r2SCAN+rVV10 predicts that a free-standing (101) film of 8 cation layers cut from polar orthorhombic (Pca21) HfO2 (polar axis c, 1×2 cell, with 3 × (OH⁻ added on the positive face and H⁺ added on the negative face) per 73 Å² cell) (remark: not checked against measurements) has a bond length averaged over cation layer 1 counting inward from the face toward which the polarization points of 2.098 Å, a bond length averaged over cation layer 2 counting inward from the face toward which the polarization points of 2.154 Å, a bond length averaged over cation layer 3 counting inward from the face toward which the polarization points of 2.158 Å, a bond length averaged over cation layer 4 counting inward from the face toward which the polarization points of 2.135 Å, a bond length averaged over cation layer 5 counting inward from the face toward which the polarization points of 2.131 Å and a bond length averaged over cation layer 6 counting inward from the face toward which the polarization points of 2.130 Å.